Calculated properties

PW6B95-D3(BJ)//ωB97X-D3(BJ) gives gas-phase silyl group transfer between AlH(CH₃)₂ and SiH₄ producing Al(SiH₃)(CH₃)₂ and H₂ (remark: not checked against measurements) a ΔH‡(298 K) relative to separated reactants on the singlet surface of 93.0 kJ mol⁻¹.

PBE0-D3(BJ)//ωB97X-D3(BJ) predicts that gas-phase silyl group transfer between TiI₄ and Si₂Cl₆ producing Ti(SiCl₃)I₃ and SiCl₃I (remark: not checked against measurements) has a ΔH‡(298 K) relative to separated reactants on the singlet surface of 200.5 kJ mol⁻¹.